First-principles data

Compound, Case, Functional, Hirshfeld partial charge on the Rh atom of the first product [e], Cl–H internuclear separation for the new bond in the second-listed product [Å], MBO(Cl–H) for the new bond in the second product, Hirshfeld charge of the chlorine atom in the second product [e]
the gas-phase abstraction Rh(Me-amd)(CO)2 + Cl → Rh(CH3NC(CH3)NCH2)(CO)2 + HCl, "Me-amd: N,N'-dimethylacetamidinate", ωB97X-D3(BJ), 0.19, 1.28, 0.99, -0.13